Computed values

## stannite Cu₂CdSiTe₄ (I4̄2m), ruthenium dopant on a cadmium site, 1-in-4 replacement
DFT-r2SCAN results
unit-cell edge length a: 6.120 Å
cell parameter along the c axis: 11.73 Å
average bond length at the dopant site (4 nearest neighbors): 2.576 Å
relative change in volume per atom: -1.912 %

## La2InGa (P4/mmm)
DFT-r2SCAN results
unit-cell edge length a: 3.846 Å
cell parameter along the c axis: 7.805 Å

## Ge₇Si₉ (Cm), phosphorus dopant on a silicon site (site 7 of 9), doped with 5.56% phosphorus
DFT-r2SCAN results
unit-cell edge length a: 12.93 Å
b lattice parameter: 3.931 Å
cell parameter along the c axis: 13.50 Å
average bond length at the dopant site (4 nearest neighbors): 2.397 Å
relative change in volume per atom: -0.392 %

## B2 CoGa (Pm3̄m), sodium dopant on a gallium site, 1-in-16 replacement
DFT-r2SCAN results
unit-cell edge length a: 2.853 Å
average bond length at the dopant site (8 nearest neighbors): 2.558 Å
relative change in volume per atom: 1.013 %

## TiMo₂Al₈ (Cm), tantalum dopant on a titanium site, 1-in-5 replacement
DFT-r2SCAN results
unit-cell edge length a: 9.242 Å
b lattice parameter: 3.707 Å
cell parameter along the c axis: 9.953 Å
average bond length at the dopant site (12 nearest neighbors): 2.803 Å
relative change in volume per atom: 0.142 %

## LiLaC₂N₄ (P2₁/m), sodium dopant on a lithium site, 1-in-4 replacement
DFT-r2SCAN results
unit-cell edge length a: 5.468 Å
b lattice parameter: 3.824 Å
cell parameter along the c axis: 10.16 Å
average bond length at the dopant site (4 nearest neighbors): 2.314 Å
relative change in volume per atom: 1.897 %

## LaIr2SnSb (P4/nmm)
DFT-r2SCAN results
unit-cell edge length a: 4.432 Å
cell parameter along the c axis: 11.04 Å
crystallographic density Dx: 11.70 g/cm3
mean NN distance: 2.764 Å
closest atom–atom distance: 2.556 Å

## Mg₃Ni₂Ga (Fd3̄m), zinc dopant on a gallium site, 1-in-4 replacement
DFT-r2SCAN results
unit-cell edge length a: 11.41 Å
average bond length at the dopant site (6 nearest neighbors): 2.473 Å
relative change in volume per atom: -0.075 %

## U₃Cu₄Ge₄ (C2/m), lead dopant on a germanium site (6-fold site), 1-in-12 replacement
DFT-PBEsol results
unit-cell edge length a: 7.739 Å
b lattice parameter: 13.66 Å
cell parameter along the c axis: 4.324 Å
average bond length at the dopant site (6 nearest neighbors): 2.698 Å
relative change in volume per atom: 1.843 %

## güggenite (MgCu₂O₃), silver dopant on a copper site, 1-in-16 replacement
DFT-r2SCAN results
unit-cell edge length a: 4.044 Å
b lattice parameter: 9.402 Å
cell parameter along the c axis: 3.185 Å
average bond length at the dopant site (4 nearest neighbors): 2.175 Å
relative change in volume per atom: 1.318 %

## BaCa₂P₂ (P3̄m1)
DFT-HSE06 results
unit-cell edge length a: 4.765 Å
cell parameter along the c axis: 7.844 Å
crystallographic density Dx: 3.009 g/cm3
mean NN distance: 2.978 Å
closest atom–atom distance: 2.868 Å

## ScCo₄Sb₂ (P4₂/mnm)
DFT-r2SCAN results
unit-cell edge length a: 7.306 Å
cell parameter along the c axis: 4.102 Å

## CdAl₂S₃Se (P1)
DFT-r2SCAN results
unit-cell edge length a: 5.624 Å
b lattice parameter: 5.687 Å
cell parameter along the c axis: 6.468 Å

## MnFe2Co (Pmm2)
DFT-r2SCAN results
unit-cell edge length a: 2.886 Å
b lattice parameter: 4.085 Å
cell parameter along the c axis: 8.251 Å
crystallographic density Dx: 7.700 g/cm3
mean NN distance: 2.444 Å
closest atom–atom distance: 2.384 Å

## Ba₂Ag₆As₅ (I4/mmm)
DFT-r2SCAN results
unit-cell edge length a: 4.582 Å
cell parameter along the c axis: 28.18 Å

## Nb₃MoRu₂ (Cmmm)
DFT-r2SCAN results
unit-cell edge length a: 4.480 Å
b lattice parameter: 13.48 Å
cell parameter along the c axis: 3.187 Å
crystallographic density Dx: 9.954 g/cm3
mean NN distance: 2.736 Å
closest atom–atom distance: 2.723 Å

## WO₂ (Fddd)
DFT-PBEsol results
unit-cell edge length a: 5.600 Å
b lattice parameter: 5.609 Å
cell parameter along the c axis: 8.158 Å
crystallographic density Dx: 11.19 g/cm3
mean NN distance: 1.982 Å
mean separation ⟨d⟩ between tungsten and its 6 closest neighbors: 2.019 Å
measured: WO2 (δ, P21/c): density 10.82 g/cm³ (theoretical (X-ray) density)

## RuPtAl₄ (R3̄m), silicon dopant on an aluminum site (4-fold site), 1-in-16 replacement
DFT-r2SCAN results
unit-cell edge length a: 4.118 Å
cell parameter along the c axis: 20.50 Å
average bond length at the dopant site (4 nearest neighbors): 2.453 Å
relative change in volume per atom: -0.753 %

## TiIrSi (Pnma), hafnium dopant on a titanium site, doped with 12.5% hafnium
DFT-r2SCAN results
unit-cell edge length a: 6.296 Å
b lattice parameter: 3.867 Å
cell parameter along the c axis: 7.229 Å
average bond length at the dopant site (11 nearest neighbors): 2.842 Å
relative change in volume per atom: 1.112 %

## HfRhNi₄ (F4̄3m), manganese dopant on a rhodium site, 1-in-4 replacement
DFT-PBEsol results
unit-cell edge length a: 6.659 Å
average bond length at the dopant site (16 nearest neighbors): 2.792 Å
relative change in volume per atom: 0.475 %

## GeSb₂Te₄ (R3̄m), iodine dopant on a tellurium site (next to 3 Ge and 3 Te), with 6.25% iodine and +1.5% equibiaxial strain parallel to (0001) in the ordered crystal's frame
DFT-PBEsol results
unit-cell edge length a: 4.309 Å
cell parameter along the c axis: 38.46 Å
average bond length at the dopant site (6 nearest neighbors): 3.248 Å
relative change in volume per atom: 0.943 %

## Hg3Zn3Se2Te4 (Pmm2), Cu substituting for Hg (site 2 of 3), 1 in 6
DFT-r2SCAN results
unit-cell edge length a: 4.272 Å
b lattice parameter: 4.329 Å
cell parameter along the c axis: 18.68 Å
average bond length at the dopant site (4 nearest neighbors): 2.498 Å
relative change in volume per atom: -3.201 %

## β-Si₃N₄, manganese dopant on a silicon site, 1-in-18 replacement
DFT-HSE06 results
unit-cell edge length a: 7.600 Å
cell parameter along the c axis: 2.928 Å
average bond length at the dopant site (4 nearest neighbors): 1.828 Å
relative change in volume per atom: 1.016 %

## MgCd₂Se₃ (P3m1)
DFT-r2SCAN results
unit-cell edge length a: 4.296 Å
cell parameter along the c axis: 10.51 Å
crystallographic density Dx: 4.807 g/cm3
mean NN distance: 2.613 Å
mean separation ⟨d⟩ between cadmium and its 4 closest neighbors: 2.650 Å